| Crystal | Space group | System | Method | Remark | Result | measured |
|---|---|---|---|---|---|---|
| Sr2RhO4 (distrontium rhodate) | I4/mmm, tetragonal | - | r2SCAN meta-GGA | - | shortest Rh–O bond length 1.94 angstrom; shortest Sr–O bond length 2.43 angstrom | - |
| Cu2.25Ni0.75Pt | Pm-3m, cubic | randomly substituted solid solution | r2SCAN meta-GGA | - | cell volume per atom 12.4 A^3/atom | - |
| antiperovskite SnCa3O | Pm-3m, cubic | H_i center, at the allowed chemical potentials that minimize its formation energy | r2SCAN with HSE06 band edges | - | defect formation energy at mid-gap 1.51 eV | - |
| HgMg3S4 | P-43m, cubic | S_Hg center | r2SCAN with HSE06 band edges | - | transition level ε(2-/-) measured from the VBM 2.31 eV; transition level ε(2-/-) measured down from the CBM 0.66 eV | - |
| ullmannite-type IrSbSe | P213, cubic | (100) surface plane, SbSe-terminated, with 2 Ir beneath | r2SCAN meta-GGA | - | E_SS − E_V (filled surface states) 0.47 eV; empty surface state depth below E_C 0.48 eV; isotropic part of the surface stress tensor (positive for tension) -0.1 N/m | - |
| TeSe5 | C2, monoclinic | (111) surface plane, terminated by a half-occupied layer of Se, with Se and Te beneath and, on the other side, terminated by a half-occupied layer of Se, with Se, Se, Se and Te beneath | r2SCAN+rVV10 | - | average surface energy 0.26 J m-2; mean tensile surface stress τ (in-plane average) 0.3 N/m | - |
| GaAuS2 | Cc, monoclinic | Ga_S center, 4a site (0.17, 0.38, 0.18), most favorable growth conditions for the defect | r2SCAN with HSE06 band edges | further charges may be stable | formation energy at the VBM for charge state -3 8.71 eV | - |
| BaGe2O5 | Cmce | K on Ba's site | r2SCAN with HSE06 band edges | further charges may be stable | transition level ε(-/0) measured from the VBM 1.13 eV; transition level ε(-/0) measured down from the CBM 2.78 eV | - |
| Fe2NiGa | F-43m | (100) surface, ending in FeNi over FeGa | r2SCAN meta-GGA | - | electron work function 4.10 eV | - |
| 21R-carborundum | - | (10-11) surface plane, Si-terminated, with C, Si, C and Si beneath | r2SCAN meta-GGA | - | electron work function 4.81 eV | SiC (phase not stated): work function 3.5 eV (thermionic emission) |
| NdCrOSe2 | C2/m | (100) surface, ending in Se over O | r2SCAN meta-GGA | - | electron work function 5.37 eV | - |
| stillwellite-type LaSiBO5 | P31, trigonal | Eu_La center, at the allowed chemical potentials that minimize its formation energy | r2SCAN with HSE06 band edges | - | formation energy at the VBM for charge state 0 0.11 eV; formation energy at the VBM for charge state -1 3.61 eV | - |
| Ag0.375Cd0.625S | P63mc, hexagonal | randomly substituted solid solution | r2SCAN+rVV10 | - | E_form -0.39 eV/atom | - |
| Ga4Au2YCa | Amm2, orthorhombic | (100) surface plane, terminated by a half-occupied layer of CaAu, with Ga beneath | r2SCAN meta-GGA | - | surface energy σ 1.22 J m-2 | - |
| YTa0.5Nb0.5O4 | C2/c, monoclinic | randomly substituted solid solution | r2SCAN meta-GGA | - | cell volume per atom 12.3 A^3/atom | - |
| BiScSe3 | P21/m | (001) surface, ending in Se over Bi | r2SCAN+rVV10 | - | surface energy σ 0.42 J m-2 | - |
| C16H8In2O10 | I4122, tetragonal | (100) surface plane, terminated by H (out of In2H), with a half-occupied layer of H2O4, 2 O, 2 In (out of In2H) and 2 C beneath, from the bulk band edges | HSE06 hybrid DFT | - | ionization potential 7.07 eV | - |
| GaAs (gallium monoarsenide) | - | zirconium hopping between interstitial positions, q = +2, unpaired electrons: 2 | HSE06 hybrid DFT | The search reached its limit of time before it had tried every likely hop, so a lower path is likelier than usual; If the spin changes on the way, to 0 unpaired electrons, the barrier in r2SCAN could be as low as 1.20 eV; If the spin changes on the way, to 0 unpaired electrons, the barrier in HSE06 could be as low as 1.32 eV | E_m (3D) 1.93 eV | - |
| Al22Mg7O40 | Cm, monoclinic | neutral V_O center, Wyckoff position 2a at (0.49, 0, 0.43), O-rich limit | r2SCAN meta-GGA | - | ΔE_f without atomic relaxation 6.89 eV; change in total magnetization 0.0 Bohr magnetons | - |
| Mo4Y2O15 | P21/c, monoclinic | F_O center, 4e site (0.28, 0.65, 0.08) | r2SCAN with HSE06 band edges | - | transition level ε(0/+) measured from the VBM 3.93 eV; transition level ε(0/+) measured down from the CBM 0.87 eV | - |
| LiZn(CO3)(OH) | Pmn21, orthorhombic | Al_Zn center | r2SCAN with HSE06 band edges | further charges may be stable | unpaired-spin count for q = +1 0.00; unpaired-spin count for q = 0 1 | - |
| PtFe4 | I4/m, tetragonal | (101) surface plane, Fe-terminated, with Fe and Pt beneath | r2SCAN meta-GGA | - | perpendicular relaxation of the outermost iron atoms away from the slab's central plane -0.08 angstrom | - |
| molybdenite (moly disulfide) | P63/mmc, hexagonal | V_S–Re_Mo pair | HSE06 hybrid DFT | the donor level of Re_Mo is probably too deep | E_bind for p-type limit, E_F = E_v (isolated defects minus complex) 0.07 eV; E_bind for E_F = E_v + E_g/2 (isolated defects minus complex) 0.66 eV; E_bind for n-type limit, E_F = E_c (isolated defects minus complex) 0.91 eV; E_bind for neutral defects (isolated defects minus complex) 0.95 eV | - |
| PdK2RbF5 | P4/mbm, tetragonal | (100) surface plane, K-terminated, with 2 F beneath, from the bulk band edges | r2SCAN meta-GGA | - | ionization potential 5.63 eV | - |